At the DFT-PBEsol level, diffusion of the pair of substitutional Cl and a vacancy on Ni sites along the (101) twin boundary in MnP-type NiSi (remark: not checked against measurements; the defect's lowest form includes an antisite, and might come apart) shows a defect segregation energy, E_seg, from the NiSi bulk to the boundary (negative for attraction) of -2.09 eV.